- indium monobismuthide (1 0 1) surface (P4/nmm), slab thickness = 6.9 Å: vdW-DF3-opt1 (remark: doubtful) D(E) averaged from about 0.2 eV below to about 0.2 eV above EF 0.182 states/eV per atom
- rubidium thioarsenate (I-43m): r2SCAN volume 31.9 Å3/atom
- GaBa2AsP (Pmmn), neutral gallium-on-arsenic antisite (GaAs), 30-atom cell, μi = μi(pure element): PBEsol E_form 2.00 eV
- Ga8Te5S3 (Pm): rev-vdW-DF2 volume 27.5 Å3/atom